DFT results

LDA predicts that a neutral Ca vacancy in CaIrO3 (Cmcm) (30-atom cell) has a density of states within about 0.4 eV of the Fermi energy of 0.550 states/eV per atom. MACE-MPA-0 (machine-learned potential) predicts that B2 TiZn (Pm-3m) has an enthalpy of formation of -0.19 eV atom⁻¹. r²SCAN gives Bi4TeSe2 (C2/m) a calculated band-gap energy of 0.00 eV. GGA-PBEsol predicts that ordered AlAs₀.₂₅P₀.₇₅ (P-43m) (remark: doubtful) has a mean electronic dielectric constant ε∞ of 8.605 and an orientationally averaged refractive index in the long-wavelength limit of 2.933. RPBE gives PbAs₂O₆ (P-31m) a calculated band-gap energy of 2.19 eV. WC predicts that a neutral native O interstitial in monoclinic hafnium(IV) oxide (supercell size: 24 atoms) has a calculated largest eigenvalue gap in the neighborhood of the Fermi level of 3.568 eV and a calculated gap between the highest occupied and lowest unoccupied levels of 3.568 eV. Experiment gives undoped HfO2 (monoclinic, P21/c) a band gap of 5.7 eV. r2SCAN+rVV10 predicts that a (010) slab of YSc₂In₂N₅ (Imm2) (t_film = 4.6 Å) has an electron affinity of 2.70 eV. LDA predicts that Al₃P₂As (Imm2) has a frequency of the lowest Γ-point optical mode (negative values denote imaginary frequencies) of 107.0 cm⁻¹ and a mean electronic dielectric constant ε∞ of 8.699. r²SCAN gives ordered SnS₁.₂₅Te₀.₅Se₀.₂₅ (Cm) a V/N of 26.9 A^3/atom. SevenNet-0 (machine-learned potential) predicts that Ta substituting for Zr in Zr2TiSe6 (C2/m) (1 in 6) (remark: doubtful: it includes the strain energy of another functional's geometry) has a substitutional energy of 1.55 eV. r2SCAN+D3(BJ) predicts that ZrBr4 (P2/c) has a V/N of 32.5 A^3/atom. PET-OMat-S (machine-learned potential) gives a neutral Se vacancy (next to 3 Hf) in HfSn2S4Se2 (P3m1) (36-atom cell, from the pure elements) (remark: doubtful: it includes the strain energy of another functional's geometry) an E_form of 3.08 eV. GGA-PBE gives Pb₂HfSnO₆ (Amm2) an enthalpy of formation of -1.99 eV atom⁻¹. BLYP gives a neutral C-site vacancy in Si₃C (P-4m2) (supercell size: 32 atoms) a density of states within about 0.4 eV of the Fermi energy of 0.187 states/eV per atom. r²SCAN predicts that a (11-20) slab of CuPt-type GaAs₀.₅Sb₀.₅ (t_film = 4.2 Å) has a calculated band-gap energy of 1.46 eV. Experimentally, bulk GaAs0.5Sb0.5 (alloy, F-43m) has a band gap of 0.81 eV. GGA-PBE gives a (001) slab of IrPt₂ (Immm) (t_film = 16.7 Å) a density of states within about 0.2 eV of the Fermi energy of 1.786 states/eV per atom. GGA-PBEsol predicts that a (111) slab of Cr (elemental chromium) (Im-3m) (t_film = 4.1 Å) has a surface formation energy of 3.74 J/m^2. In experiments on Cr (Im-3m), the mean surface energy is 2.3 J/m² (at the melting point). GGA-PBEsol predicts that a (11-20) slab of In₃P₂As (P3m1) (t_film = 6.3 Å) has an ionization potential of 5.11 eV. r²SCAN predicts that rock-salt HfC (Fm-3m) (remark: doubtful: it includes the strain energy of another functional's geometry) has an enthalpy of formation of -1.18 eV atom⁻¹. In the lab, HfC (Fm-3m) shows a formation enthalpy of -52.3 kcal/mol (298 K). GGA-PBE gives a (100) slab of LaTaO₄ (lanthanum orthotantalate) (I-4m2) (t_film = 4.0 Å) a surface formation energy of 0.42 J/m^2. GGA-PBE predicts that a sheet of BiSc2SbSe2Te4 has an average nearest-neighbour interatomic distance of 2.886 Å, an out-of-plane distance between the outermost atoms of 7.074 Å, a cell length a of 4.134 Å, a unit-cell parameter b of 7.261 Å, a mean interatomic distance between antimony and its 6 nearest neighbouring atoms of 3.010 Å and a mean interatomic distance between scandium and its 6 nearest neighbouring atoms of 2.901 Å. SevenNet-0 (machine-learned potential) predicts that Pb₃Hf₂TiO₉ (P3m1) has an elastic tensor component C11 of 213.5 GPa, an elastic tensor component C12 of 108.1 GPa, an elastic tensor component C13 of 73.59 GPa, an elastic tensor component C33 of 195.3 GPa, an elastic tensor component C44 of -40.21 GPa and a highest Gamma-point phonon wavenumber of the calculated cell of 778.6 cm⁻¹. HSE gives a (110) slab of PbCl2-type ytterbium(II) hydride (t_film = 7.4 Å) (remark: 4f levels left out) a calculated band-gap energy of 3.60 eV. GGA-PBE predicts that an Au atom occupying a Ni lattice site (site 5 of 5) in Pt₃Ni₅Si₈ (Pm) (site fraction 1/10) has a density of states within about 0.4 eV of the Fermi energy of 0.320 states/eV per atom. SevenNet-l3i5+D3(BJ) (machine-learned potential) predicts that a two-dimensional crystal of In₂GaSe₂S (Cm) (1L) has a cleaving energy of 0.27 J/m^2. MACE-MPA-0 (machine-learned potential) gives Sc₂MnAlC (P4/mmm) (remark: doubtful: the cell and its end members may not have kept one structure) a ΔE_mix vs. Pm-3m Mn₃AlC and Pm-3m Sc₃AlC of 18.52 meV atom⁻¹. GGA-PBE predicts that a (10-10) slab of Hf₂ZrCN₂ (P-3m1) (t_film = 8.4 Å) has a surface formation energy of 2.66 J/m^2. r²SCAN gives Ti3CoPd2Ge3 (Amm2) (remark: doubtful: it includes the strain energy of another functional's geometry) an enthalpy of formation of -0.64 eV atom⁻¹. r2SCAN+rVV10 gives a neutral Sn antisite on the C site (site 1 of 3) in SnC (tin monocarbide) (P6₃mc) (supercell size: 48 atoms) a calculated gap between the highest occupied and lowest unoccupied levels of 0.000 eV. PBE+D3(BJ) gives a neutral Te-site vacancy (site 4 of 5) in BiSb₃SeTe₅ (Cm) (30-atom cell, chemical potentials of the pure elements) an E_form of 1.74 eV. RPBE+D3 gives InGaAl2O6 (R3) a ΔE_mix vs. R3 GaAlO₃ and R3 InAlO₃ of 2.130 meV atom⁻¹. GGA-PBEsol gives a (11-20) slab of ordered Hf₀.₅Zr₀.₅RuSb (R3m) (t_film = 4.4 Å) a density of states within about 0.2 eV of the Fermi energy of 0.910 states/eV per atom.